| compound | case | theory | remark | result |
|---|---|---|---|---|
| adatom-reconstructed clean Si(111)-2×2 | reaction Si2Cl6(g) → Si2Cl5* + Cl* (dissociative adsorption; Si2Cl5 goes to the Si rest atom and Cl to the Si adatom) at an adatom and the nearest rest atom (bare Si and bare Si), 1.54 nm² cell | rev-vdW-DF2//r2SCAN+rVV10 | not checked against measurements | energy of adsorption before reaction, with negative values for bound states -0.52 eV; energy change on going from the separated reactants to the product -2.31 eV |
| single Cl-for-O substitution in amorphous-phase InGaZnO4 | at an O site originally bonded to Zn at 1.97 Å, In at 2.06 Å, In at 2.20 Å, In at 2.21 Å | HSE06 (relaxed in HSE06) | a learned potential made the glass; not checked against measurements; one site in one model | Fermi level, counted upwards from the conduction band minimum, at which the ion takes two electrons and parts into a neutral O vacancy and a distant ion (charge +1) -0.12 eV |
| amorphous In-Ga-Zn oxide (In:Ga:Zn = 1:1:2) | O atom (neighbours Zn at 1.86 Å (which has 4 O), Zn at 1.99 Å (4 O), Zn at 2.01 Å (4 O), Zn at 2.18 Å (5 O)), defect-free, quenched sample 6, 1 eV broadening, energy scale calibrated to ZnO's measured peak | r2SCAN with half a core hole | not checked against measurements; a learned potential made the glass | absolute height of the 1st of 3 peaks in the oxygen K-edge absorption spectrum 1.17 Mb; O K-edge absorption cross section at the 2nd of 3 peaks 0.71 Mb; oxygen K-edge X-ray absorption cross section at peak 3 of 3 0.61 Mb |
| one additional Cl atom incorporated in an amorphous Ir45Ta55 matrix | in one cell, at the highest saddle of the easiest endless path, with nearby atoms Ir 2.27, Ta 2.31, Ta 2.34, Ta 2.40, Ta 2.49, Ta 2.90 Å away | DFT-r2SCAN | a learned potential made the glass | QTAIM charge on Cl -1.02 e; approx. partial volume V_Cl 17.0 Å3; max. host atom displacement (Ta moves most) 0.69 Å |
| antipolar Pbca phase of Hf0.5Zr0.5O2 with Ca and Ta substituted on 6.25% and 12.5% of the cation sites, respectively | stress-free, one quasi-random Hf13Zr13Ta4Ca2O64 cell | r2SCAN+rVV10 | - | mean atomic charge of Ta from Bader analysis 3.03 e; mean atomic charge of Hf from Bader analysis 2.73 e; mean atomic charge of Zr from Bader analysis 2.69 e; mean atomic charge of Ca from Bader analysis 1.58 e; mean atomic charge of O from Bader analysis -1.34 e |
| the reaction Mo(CH3C(CH2)(CH3)N)((CH3)3CN)* → Mo((CH3)3CN)* + CH3C(CH2)(CH3)N* on Mo/Si-terminated tetragonal MoSi2(110) | - | harmonic transition-state theory on RPBE//rev-vdW-DF2 | - | log10(kf/s⁻¹) at 200 °C -4.4; log10(kf/s⁻¹) at 300 °C -1.3; log10(kf/s⁻¹) at 400 °C 0.8; common logarithm of the rate constant of the back reaction in s⁻¹ per site, at 300 °C and unit coverages 5.3 |
| Li/Ti co-doped rocksalt GaN with 8.33% Li and 16.7% Ti on the cation sites | stress-free, one quasi-random Ga36Ti8Li4N48 cell | r2SCAN+rVV10 | this method missed its lab check | relative energy with respect to the wurtzite phase 505.1 meV per formula unit |
| a free-standing (-111) film of 6 cation layers cut from monoclinic (P21/c) ZrO2 | bare, doped with 1 La for Zr and 1 F for O per 44 Å² cell, dopants in the second cation layer | r2SCAN+rVV10 | not checked against measurements; the k-mesh can miss a band edge | dopant-side surface ionization potential 7.03 eV; E_vac − E_VBM at the far surface 6.54 eV; electron affinity (EA) at the face closest to the dopants 3.40 eV; electron affinity (EA) at the face farther from the dopants 2.90 eV; calculated E_gap (counting any surface states) 3.6 eV |